{"compound": "Hf6ZnIn5", "space_group": "Cmmm", "method": "r2SCAN", "electric field gradient V_zz at Zn [×10²¹ V/m²]": -5.46, "EFG asymmetry parameter η at the Zn site": 0.02, "Zn NQCC (absolute value) [MHz]": 16.1, "highest ν_NQR(Zn) [MHz]": 4.84}
{"compound": "FeZr₆Te₂", "space_group": "P6̄2m, No. 189", "method": "r2SCAN", "largest on-site spin moment (sphere-integrated) [μ_B]": 1.77}
{"compound": "Ba2Ag3InSb4", "space_group": "P-4m2", "method": "r2SCAN+rVV10", "ΔH_f [eV/atom]": -0.57}
{"compound": "Zn₂Fr₃F₈", "space_group": "R3̄m, No. 166", "method": "r2SCAN", "Zn magnetic moment [μ_B]": 0.12}
{"compound": "MnCrZr", "space_group": "Pm, No. 6", "method": "r2SCAN", "Zr 4d PDOS at E_F (states/eV/Zr atom)": 0.77, "Cr 3d PDOS at E_F (states/eV/Cr atom)": 0.53, "Mn 3d PDOS at E_F (states/eV/Mn atom)": 0.38}
{"compound": "Cu5Co19O32", "space_group": "Cm", "method": "r2SCAN+U", "m_e* along b [m_e]": 8.1, "effective mass of electrons along the crystallographic a axis [m_e]": 10}
{"compound": "InCu₂Sr₂", "space_group": "Cmmm, No. 65", "method": "r2SCAN", "electron occupation of the 3d subshell per copper atom": 9.9, "copper 3d band centre (filled states only, Fermi level at zero) [eV]": -2.89, "electron occupation of the 5s subshell per indium atom": 1.7, "indium 5s band centre (filled states only, Fermi level at zero) [eV]": -5.16, "electron occupation of the 5p subshell per indium atom": 2.8, "indium 5p band centre (filled states only, Fermi level at zero) [eV]": -1.33}
{"compound": "Ta₃CoS₆", "space_group": "P6₃22, No. 182", "method": "r2SCAN", "Co 3d PDOS at E_F (states/eV/Co atom)": 0.38, "Ta 5d PDOS at E_F (states/eV/Ta atom)": 0.65, "S 3p PDOS at E_F (states/eV/S atom)": 0.11}